Calculated properties

r2SCAN + Landauer transport run on Mo at a (11-24)[1-100] STGB in hcp Ru, substituting for Ru, 1.55 solute atoms per nm² (remark: this method missed its lab check on pure metals' clean boundaries; may not be converged) finished: segregation-induced change in GB specific resistance = -0.004 fΩ m², resistance–area product (RA) = 0.739 fΩ m², ⟨R⟩, average electron reflection probability = 56.5 %, areal Landauer conductance = 0.7655 ×10¹⁵ S/m²